Simulation summary

* AlGa5N6 in P31m, trigonal: PBEsol formation energy -0.73 eV per atom
* Zn4SSeTe2 in Amm2, orthorhombic: r²SCAN+SOC formation energy -0.69 eV per atom
* AuAgSr2AsPO8 in Amm2, orthorhombic: HSE06 formation energy -1.89 eV per atom
* Ga3In5Sb8 in I-4m2, tetragonal: r2SCAN formation energy -0.21 eV per atom
* ScIn2AsS3 in Cm, monoclinic: SCAN+rVV10 formation energy -0.93 eV per atom
* Pt2ZrS2Se4 in P3m1, trigonal: vdW-DF2 formation energy -0.77 eV per atom
* Pb2HfGeO8 in Cmm2, orthorhombic: r2SCAN formation energy -1.82 eV per atom
* BeSr3N2O in P4/mmm, tetragonal: PBEsol formation energy -1.43 eV per atom
* Mn4TiTa in F-43m, cubic: mBEEF (remark: doubtful) formation energy 0.03 eV per atom
* Ir3Si in I4/mcm, tetragonal: MS1 formation energy -0.33 eV per atom [expt.: formation enthalpy = -36.7 kcal/mol (298 K)]
* Zn3Hg2S4Se in I-4m2, tetragonal: PET-MAD-S 1.6 (machine-learned potential) formation energy -0.68 eV per atom
* Ga2InBAs2P2 in Cm, monoclinic: LDA (remark: doubtful: it includes the strain energy of another functional's geometry) formation energy -0.12 eV per atom
* trimanganese silicide in Pm-3n, cubic: LDA (remark: doubtful) formation energy -0.34 eV per atom [expt.: Mn3Si (Fm-3m): formation enthalpy = -137 kJ/mol (298 K)]
* LuCuO2 in P63/mmc: PBEsol+D3(BJ) (remark: doubtful: it includes the strain energy of another functional's geometry) formation energy -2.33 eV per atom
* Nb2Hf2N3 in I4/mmm, tetragonal: r²SCAN+rVV10 (remark: doubtful: it includes the strain energy of another functional's geometry) formation energy -1.55 eV per atom
* NaRbSe in P4/nmm, tetragonal: PBEsol formation energy -1.08 eV per atom
* yttrium scandate in Imma, orthorhombic: SCAN+rVV10 formation energy -3.92 eV per atom
* Fr2Se3 in Cmc2_1, orthorhombic: rMS-RPBEl formation energy -0.80 eV per atom
* CuAg in P4/mmm, tetragonal: PBEsol formation energy 0.10 eV per atom
* Ir2VTiO8 in Immm, orthorhombic: TM (remark: doubtful: it includes the strain energy of another functional's geometry) formation energy -1.76 eV per atom
* KNaPH in P3m1: HSE06 formation energy -0.36 eV per atom
* WMo2H3 in Cmcm, orthorhombic: MACE-MPA-0 (machine-learned potential) formation energy 0.01 eV per atom
* Zr2SnSe6 in P-3m1: r²SCAN+D3(BJ) formation energy -1.20 eV per atom
* VBaAsO6 in P312, trigonal: r²SCAN+D3(BJ) formation energy -2.33 eV per atom